[PET-OMat-S (machine-learned potential)] AgAl3Co4 (P3m1, No. 156): lowest optical phonon at the zone centre (negative if imaginary) = 53.49 cm⁻¹
[EAM (force field)] Co5Ta4 (I4/mmm, No. 139): lowest optical phonon at the zone centre (negative if imaginary) = 102.8 cm⁻¹
[PET-MAD-S 1.6 (machine-learned potential)] Cd2Sn2SeS3 (I4/mmm): lowest optical phonon at the zone centre (negative if imaginary) = -81.58 cm⁻¹
[DFT-PBEsol] Ba2CoNiSb2 (P-6m2): lowest optical phonon at the zone centre (negative if imaginary) = 58.45 cm⁻¹
[DFT (r2SCAN)] AlF6Ir (R-3, No. 148): lowest optical phonon at the zone centre (negative if imaginary) = 171.5 cm⁻¹
[SevenNet-0 (machine-learned potential)] C4Ge2Hf3Sn3 (Pmm2, No. 25) (remark: doubtful: it relaxed to a cell whose proportions differ from the given one's by over 8%): lowest optical phonon at the zone centre (negative if imaginary) = 17.70 cm⁻¹
[DFT (LDA)] Cd2HgSSe2 (Cm, No. 8): lowest optical phonon at the zone centre (negative if imaginary) = 29.46 cm⁻¹
[DFT (r2SCAN)] FeMnMoZn (F-43m, No. 216) (remark: doubtful): lowest optical phonon at the zone centre (negative if imaginary) = 174.5 cm⁻¹
[MACE-MPA-0 (machine-learned potential)] Be3ZnS3Te (Pm): lowest optical phonon at the zone centre (negative if imaginary) = 76.09 cm⁻¹
[DFT-PBEsol] Ba2YNbO6 (Fm-3m): lowest optical phonon at the zone centre (negative if imaginary) = -103.2 cm⁻¹
[DFT (r2SCAN)] RbCs5As2 (P3m1): lowest optical phonon at the zone centre (negative if imaginary) = 17.42 cm⁻¹
[WC] GeH6Mg (R-3, No. 148): lowest optical phonon at the zone centre (negative if imaginary) = 195.4 cm⁻¹
[PET-OMat-S+D3(BJ) (machine-learned potential)] Cd3Zn3S2Te4 (Pm): lowest optical phonon at the zone centre (negative if imaginary) = 20.05 cm⁻¹
[DFT-PBEsol] NaS2Sc (R-3m, No. 166), +3% uniaxial strain along [11-20], other dimensions held: lowest optical phonon at the zone centre (negative if imaginary) = 129.6 cm⁻¹, mean electronic relative permittivity = 6.187, long-wavelength refractive index (mean over directions) = 2.487
[DFT-PBEsol] GePt2Pu2 (P4/mbm, No. 127) (remark: not the ground state): lowest optical phonon at the zone centre (negative if imaginary) = 32.92 cm⁻¹
[DFT (LDA)] AgH6RbSi (P312, No. 149): lowest optical phonon at the zone centre (negative if imaginary) = -46.25 cm⁻¹
[PET-OMat-S (machine-learned potential)] GeVW (P4/nmm, No. 129): lowest optical phonon at the zone centre (negative if imaginary) = 97.90 cm⁻¹
[PET-OMat-S (machine-learned potential)] Al8Ti (I4/mmm, No. 139): lowest optical phonon at the zone centre (negative if imaginary) = 131.0 cm⁻¹
[DFT-PBEsol] ordered AlAs0.875Sb0.125 (R3, No. 146): lowest optical phonon at the zone centre (negative if imaginary) = 75.49 cm⁻¹, onset of strong absorption (10 per μm) = 1.666 eV, reflectance at 589 nm = 45.75 %, refractive index at 589 nm = 4.806, extinction coefficient at 589 nm = 1.315, refractive index at 193 nm = 0.935
[r2SCAN+D3(BJ)] CH3N3O2Se (P-1, No. 2), at 2 GPa: lowest optical phonon at the zone centre (negative if imaginary) = 52.58 cm⁻¹
[hybrid DFT (HSE06)] AuGaZr (P63/mmc, No. 194): lowest optical phonon at the zone centre (negative if imaginary) = -74.75 cm⁻¹
[DFT-PBEsol] AsO3Sc (R3m, No. 160): lowest optical phonon at the zone centre (negative if imaginary) = 163.2 cm⁻¹, mean electronic relative permittivity = 4.105, long-wavelength refractive index (mean over directions) = 2.026, birefringence (extraordinary less ordinary index) = -0.139
[SevenNet-l3i5 (machine-learned potential)] CsF6KSe (P312, No. 149): lowest optical phonon at the zone centre (negative if imaginary) = -134.8 cm⁻¹
[DFT (LDA)] PuIr3B2 (P6/mmm), +2.4% biaxial strain in the (0001) plane: lowest optical phonon at the zone centre (negative if imaginary) = 79.69 cm⁻¹
[rev-vdW-DF2] LiRbSe (P4/nmm, No. 129), +2.4% uniaxial strain along [100]: lowest optical phonon at the zone centre (negative if imaginary) = 64.92 cm⁻¹
[HSE06+D3(BJ)] C8H8Br4 (P21/c, No. 14): lowest optical phonon at the zone centre (negative if imaginary) = 26.74 cm⁻¹
[SevenNet-l3i5 (machine-learned potential)] KSnTe2 (I4/mcm, No. 140): lowest optical phonon at the zone centre (negative if imaginary) = -52.14 cm⁻¹
[DFT-PBEsol] F6GaSb (R-3, No. 148): lowest optical phonon at the zone centre (negative if imaginary) = 101.4 cm⁻¹, mean electronic relative permittivity = 2.816, long-wavelength refractive index (mean over directions) = 1.678, birefringence (extraordinary less ordinary index) = 0.022
[HSEsol] Fr3HI2 (P-3m1, No. 164): lowest optical phonon at the zone centre (negative if imaginary) = 25.12 cm⁻¹
[hybrid DFT (HSE06)] HfPdCdAl (F-43m): lowest optical phonon at the zone centre (negative if imaginary) = 88.79 cm⁻¹
[SevenNet-0 (machine-learned potential)] Co5Ir4Ni (P4/mmm, No. 123): lowest optical phonon at the zone centre (negative if imaginary) = 42.88 cm⁻¹
[PET-OMat-S (machine-learned potential)] Co2Ag2Sn3 (Amm2): lowest optical phonon at the zone centre (negative if imaginary) = -50.37 cm⁻¹